DFT results

crystal	symmetry	system	functional	electronic density of states near the Fermi level (within about 0.2 eV) [states/eV per atom]
hexagonal Y3NiIn5(10-10) surface	P-62m, #189	film thickness 19.1 Å	GGA-PBEsol	0.500